Crystal & Symmetry & System & expt. & Theory & Result \\
\hline
orthorhombic TiSO & P2$_{1}$2$_{1}$2 & - & - & r2SCAN+rVV10 & ρ$_{calc}$ 3.824 g/cm³; average nearest-neighbour interatomic distance 2.034 Å; lattice parameter a 5.146 Å; b 5.343 Å; c 6.061 Å; mean distance between the Ti site and its first-shell neighbors 1.975 Å \\
rhombohedral SiP & R3m & - & SiP (Cmc21): density 2.4 g/cm³ (powder) & rev-vdW-DF2 & lattice parameter a 3.529 Å; c 22.76 Å; ρ$_{calc}$ 2.397 g/cm³; average nearest-neighbour interatomic distance 2.280 Å; shortest center-to-vertex distance in the Si coordination polyhedron 2.279 Å; maximum first-shell Si–neighbour separation r$_{max}$ 2.371 Å \\
trigonal ZrHf$_{2}$Se$_{2}$Te$_{4}$ & P3m1 & +1.6% uniaxial deformation along [11-20], cell otherwise fixed & - & rVV10 & density of states N(E) averaged over approximately E$_{F}$ ± 0.2 eV 0.222 states/eV per atom; energy relative to the unstrained structure 1.644 meV/atom; uniaxial stress σ (positive in tension) 1.204 GPa \\
orthorhombic HgCd$_{2}$Mg$_{2}$Te$_{5}$ & Imm2 & (100) biaxial strain, ε = +1.6% & - & PBEsol & minimum optical phonon frequency ω$_{min}$ at the Γ point (imaginary modes negative) 23.60 cm^-1 \\
CaHgNi4 & F-43m & - & - & PBEsol+SOC & calculated energy band gap 0.00 eV \\
MgZnSb2O7 & C2 & - & - & r2SCAN-L & volume 13.7 Å3/atom \\
trigonal Al$_{4}$GaInP$_{6}$ & P3m1 & (0001) plane strained biaxially by -3%, remaining dimensions unchanged & - & PBEsol & energy relative to the unstrained structure 25.64 meV/atom; average of the two in-plane principal stresses (tension taken as positive) -6.873 GPa \\
orthorhombic In$_{2}$GaZnAu$_{4}$La$_{2}$ & C222 & - & - & PBEsol & ρ$_{calc}$ 10.81 g/cm³; average nearest-neighbour interatomic distance 2.823 Å; lattice parameter a 5.976 Å; b 12.35 Å; c 5.952 Å; mean La-site bond distance (CN = 16) 3.506 Å \\
orthorhombic ZrHf$_{3}$C$_{4}$ & Pmmm & - & - & HSE06 & density of states N(E) averaged over approximately E$_{F}$ ± 0.2 eV 0.091 states/eV per atom \\
tetragonal Zn$_{2}$Cu$_{2}$CaB & P4/mmm & - & - & PET-OMat-S (machine-learned potential) & minimum optical phonon frequency ω$_{min}$ at the Γ point (imaginary modes negative) -59.69 cm^-1 \\
Pb3Ge11 & R3m & on the lattice of Sn3Ge11 & - & r2SCAN & average nearest-neighbour interatomic distance 2.493 Å; mean Pb-site bond distance (CN = 4) 2.634 Å \\
NiCuAl2 & P-6m2 & - & - & vdW-DF2 & density of states N(E) averaged over approximately E$_{F}$ ± 0.2 eV 0.362 states/eV per atom; mean carrier speed at the Fermi energy 6.198 10⁵ m/s \\